Simulation summary

Task: estimate the PBEsol result for the Li-In-Mn-Sn compound LiInMn2Sn2 (space group Imma).
Answer: bulk modulus B 42 GPa